{"formula": "RhCo3Ag2", "sg": "Amm2", "xc": "HSE06", "net spin moment [μB/atom]": 1.3}
{"formula": "Zr4CaN5", "sg": "#87", "xc": "PBEsol", "remark": "without LO-TO splitting", "ω_max(Γ) [1/cm]": 568}